DFT results

Crystal & Space group & Case & Functional & Remark & Result \\
\hline
orthorhombic Tl$_{2}$PdClBr$_{3}$ (010) & Amm2 & 20.2 Å film & optB88-vdW & doubtful: it includes the strain energy of another functional's geometry & γ$_{surf}$ 0.30 J m-2 \\
Cu3Au-type MnNi$_{3}$ & - & Ir$_{Ni}$, 1 in 24 & PBEsol+DMFT & - & largest paramagnetic-state d-shell local moment at long times 3.446 μ_B; largest instantaneous d-electron local moment 3.627 μ_B \\